Y2FeZnC in P4/mmm, copper replacing iron, 1 of 6 replaced by WC → DOS near EF (about ±0.4 eV) 0.562 states/eV per atom